Computed values

| compound | symmetry | case | method | remark | result |
|---|---|---|---|---|---|
| N_O in amorphous In-Ga oxide (In:Ga = 1:1) | - | parent site O, CN = 4: Ga 2.02 Å, In 2.09 Å, In 2.17 Å, In 2.33 Å, Fermi level: CBM, references: ½N2, ½O2 | HISS | a learned potential made the glass; not checked against measurements, and a related check on crystals missed; a single hole may be bound too weakly; one site in one model | charged-state formation energy (q = 0) 4.91 eV |
| interstitial F in amorphous In-Ga-Zn oxide (In:Ga:Zn = 2:3:1) | - | mean over sites, Fermi level at the conduction band minimum, against ½F2 | DFT-r2SCAN | a learned potential made the glass; not checked against measurements | charged-state formation energy (q = -1) -3.23 eV |
| O* on Ru(0001) with 5.9 pre-adsorbed N* per nm² | - | A = 1.02 nm² | rev-vdW-DF2 | this method missed its lab check on clean surfaces | ΔE_form (ref. H2O(g) and H2(g)) 0.14 eV; adsorption energy relative to that on the clean surface (positive = destabilized) 0.77 eV |
| Ni(CH2CHCH2) adsorbed on Ni/Si-terminated NiSi(111) | - | - | rev-vdW-DF2 | this method missed its lab check | formation energy relative to Ni(s), CH4(g) and H2(g) 1.27 eV |
| interstitial O in amorphous In-Ga-Zn oxide (In:Ga:Zn = 1:1:2) | - | at a site where it rests at charge 0 as a peroxide ion, with O bonded to Zn at 2.01 Å, In at 2.17 Å, and O bonded to Zn at 1.97 Å, In at 2.29 Å, Fermi level at the conduction band minimum, against ½O2 | HISS | a learned potential made the glass; not checked against measurements, and a related check on crystals missed; a single hole may be bound too weakly; one site in one model; includes a lasting rearrangement of the glass | charged-state formation energy (q = -1) -0.30 eV |
| CH3C(C)OH adsorbed on Cu(111) | - | - | RPBE//rev-vdW-DF2 | the same calculation in rev-vdW-DF2 missed its lab check | formation energy referenced to gas-phase CH4, H2O and H2 4.94 eV |
| CH2C(O)NC adsorbed on Ni(111) | - | - | r2SCAN+rVV10//rev-vdW-DF2 | the same calculation in rev-vdW-DF2 missed its lab check | ΔEf [CH4(g)/NH3(g)/H2O(g)/H2(g) reference] 5.08 eV |
| N occupying the oxygen site in amorphous 5:1:3 In-Ga-Zn oxide | - | O site originally coordinated by Ga (1.85 Å) and two Zn (1.94, 1.95 Å), EF at the CBM, referenced to ½N2 and ½O2 | HISS | a learned potential made the glass; not checked against measurements, and a related check on crystals missed; one site in one model | charged-state formation energy (q = +1) 5.89 eV; charged-state formation energy (q = -1) 3.45 eV |
| F occupying the oxygen site in amorphous 2:1:1 In-Ga-Zn oxide | - | at an O site with original bond lengths of 1.83 and 1.88 Å (Ga–O) and 2.12 Å (In–O), EF at the CBM, relative to ½F2 and ½O2 | DFT-r2SCAN | a learned potential made the glass; not checked against measurements; one site in one model; in a larger cell the conduction band may take its electrons | charged-state formation energy (q = -1) 1.44 eV |
| interstitial H near the interfaces of the HfO2/SiO2 stack on Si(001) | - | 1.0 Å into the Si from interface 1, the upper (001) face of Si against SiO2, bonded to 2 Si at charge +1, bonded to 1 Si at charge -1, Fermi level at the VBM of Si, against H2 molecules | DFT-HSE06 | one site in one model; probably a metastable form; its depth differs with its charge; not checked against measurements | ΔHf (q = -1) 1.95 eV |
| amorphous In-Ga-O (In:Ga = 1:2) containing one interstitial O2 molecule | - | relative to O2 gas with EF at the conduction band minimum, for a void-adjacent site whose q = 0 configuration is triplet O2 with neither O metal-bound | DFT-r2SCAN | a learned potential made the glass; not checked against measurements, and a related check on crystals missed; without dispersion; one site in one model | charged-state formation energy (q = 0) 1.42 eV; charged-state formation energy (q = -1) 0.22 eV; charged-state formation energy (q = -2) -0.31 eV |
| Ti monovacancy in a-Ti42Si8N50 | - | site-averaged | RPBE on r2SCAN geometries | not checked against measurements; a learned potential made the glass; sites were chosen for an easy hop of the host's atom | energy to form the vacancy, with the removed Ti atom placed in bulk Ti 3.02 eV |
| SiH2SiH2 adsorbed on Si-terminated C54-TiSi2(111) | - | - | rev-vdW-DF2 | this method missed its lab check | ΔE_form (ref. SiH4(g) and H2(g)) -0.56 eV |
| SiF adsorbed on Si-terminated PtSi(011) (axes b < a < c) | - | - | rev-vdW-DF2 | this method missed its lab check | formation energy referenced to gas-phase HF, SiH4 and H2 -1.48 eV |
| adsorbed CH3CHOH on Mo(110) with preadsorbed CH2CHCHCH2 at 1.8 per nm² | - | A = 1.12 nm² | r2SCAN+rVV10//rev-vdW-DF2 | the same calculation in rev-vdW-DF2 missed its lab check on clean surfaces | formation energy referenced to gas-phase CH4, H2O and H2 1.30 eV; adsorption energy relative to that on the clean surface (positive = destabilized) 0.27 eV |
| Rh(cod)Cp adsorbed on Rh(111) precovered with 5.1 H per nm² | - | 1.57 nm² cell, cod: 1,5-cyclooctadiene | optB88-vdW//rev-vdW-DF2 | the same calculation in rev-vdW-DF2 missed its lab check on clean surfaces | formation energy (against Rh(cod)Cp(g)) -1.44 eV; adsorption energy relative to that on the clean surface (positive = destabilized) 0.07 eV |
| substitutional chlorine impurity (Cl_O) in low-density (5.53 g cm⁻³) amorphous InGaZnO4 | - | at an O site originally bonded to Zn at 2.07 Å, In at 2.09 Å, In at 2.15 Å, Zn at 2.17 Å, Fermi level at the conduction band minimum, against ½Cl2 and ½O2 | DFT-HSE06 | a learned potential made the glass; not checked against measurements; one site in one model | charged-state formation energy (q = +1) 1.71 eV; charged-state formation energy (q = -1) 2.54 eV |
| Cl interstitial in amorphous In-Ga-Zn-O (In:Ga:Zn = 1:1:4) | - | averaged over sites, EF = CBM, ½Cl2 reference | HISS | a learned potential made the glass; not checked against measurements | charged-state formation energy (q = -1) -1.68 eV |
| AlCl2 adsorbed on Al/Rh-terminated RhAl(110) | - | - | optB88-vdW//rev-vdW-DF2 | the same calculation in rev-vdW-DF2 missed its lab check | formation energy relative to Al(s), HCl(g) and H2(g) -4.04 eV |
| interstitial O in amorphous In-Zn oxide (In:Zn = 1:3) | - | at a site where it rests at charge 0 as a peroxide ion, with O bonded to Zn at 2.00 Å, Zn at 2.08 Å, Zn at 2.22 Å, and O bonded to Zn at 2.04 Å, In at 2.13 Å, Zn at 2.13 Å, Fermi level at the conduction band minimum, against ½O2 | DFT-r2SCAN | a learned potential made the glass; not checked against measurements, and a related check on crystals missed; one site in one model | charged-state formation energy (q = 0) 0.85 eV; charged-state formation energy (q = -2) -0.08 eV |
| V_O near the orthorhombic Hf0.5Zr0.5O2(100)/amorphous SiO2 interface | - | 0.6 Å into the amorphous SiO2 from interface 1, at a site bonded to 1 Hf + 1 Si, Fermi level at the VBM of orthorhombic Hf0.5Zr0.5O2, against O2 molecules | DFT-r2SCAN | one site in one model; includes a wider rearrangement of the stack; not converged with the cell's size; not checked against measurements | ΔHf (q = +2) -1.41 eV |
| H-occupied O vacancy in amorphous In-Ga oxide with In:Ga = 2:1 | - | mean across sites, EF at CBM, reservoirs ½O2 and ½H2 | HISS | a learned potential made the glass; not checked against measurements; some of its traps are shallow in r2SCAN, and may ionise in a larger cell | charged-state formation energy (q = -1) 5.08 eV |
| W(C2H5)F4_ads on tungsten (110) | - | - | r2SCAN+rVV10//rev-vdW-DF2 | the same calculation in rev-vdW-DF2 missed its lab check; some starts fell apart, so it may be short-lived | formation energy (reference phases: W(s), CH4(g), HF(g), H2(g)) -3.44 eV |
| N_O in amorphous Ga-Zn oxide (Ga:Zn = 5:1) | - | at an O site with original bond lengths of 1.81 and 1.84 Å (Ga–O) and 2.08 Å (Zn–O), EF at the CBM, relative to ½N2 and ½O2 | HISS | a learned potential made the glass; not checked against measurements, and a related check on crystals missed; a single hole may be bound too weakly; one site in one model | charged-state formation energy (q = 0) 4.78 eV |
| CH2CNCH* on Al-terminated RuAl(100) | - | - | optB88-vdW//rev-vdW-DF2 | the same calculation in rev-vdW-DF2 missed its lab check | formation energy referenced to gas-phase CH4, NH3 and H2 4.02 eV |
| F on O's site in amorphous In-Ga oxide (In:Ga = 1:5) | - | at an O site originally bonded to Ga at 1.84 Å, Ga at 1.84 Å, Ga at 1.92 Å, Fermi level at the conduction band minimum, against ½F2 and ½O2 | HISS | a learned potential made the glass; not checked against measurements; one site in one model | charged-state formation energy (q = +1) 1.21 eV; charged-state formation energy (q = -1) 1.04 eV |
| cubic TiC | Fm-3m, No. 225 | neutral V_C defect, chemical-potential range limited by precipitation of the pure elements or by vacancies forming spontaneously, without other compounds as competing phases | optB86b-vdW on r2SCAN geometries | not checked against measurements | formation energy under Ti-rich conditions 0.00 eV; formation energy under C-rich conditions 0.86 eV |
| MoCp adsorbed on Si-terminated tetragonal MoSi2(112) | - | - | optB88-vdW//rev-vdW-DF2 | the same calculation in rev-vdW-DF2 missed its lab check | formation energy relative to Mo(s), CH4(g) and H2(g) 3.42 eV |
| N_O in amorphous In-Zn oxide (In:Zn = 1:2) | - | O site whose first shell was In at 2.11, 2.13, 2.26 and 2.32 Å, electron chemical potential at the CBM, atomic chemical potentials set by ½N2 and ½O2 | DFT-HSE06 | a learned potential made the glass; not checked against measurements, and a related check on crystals missed; one site in one model | charged-state formation energy (q = -1) 3.77 eV |
| adsorbed CH3CH2CH2CH2 on N/Ti-terminated TiN(100) | - | - | RPBE//rev-vdW-DF2 | the same calculation in rev-vdW-DF2 missed its lab check | ΔE_form (ref. CH4(g) and H2(g)) 3.64 eV |
| IrCl adsorbed on Si-terminated IrSi(011) (axes b < a < c) | - | - | RPBE//rev-vdW-DF2 | the same calculation in rev-vdW-DF2 missed its lab check | formation energy relative to Ir(s), HCl(g) and H2(g) 0.00 eV |
| SiH2Cl adsorption on Si-terminated MnP-type RhSi(011), axes ordered b < a < c | - | - | RPBE//rev-vdW-DF2 | the same calculation in rev-vdW-DF2 missed its lab check; some starts fell apart, so it may be short-lived | formation energy referenced to gas-phase SiH4, HCl and H2 -1.35 eV |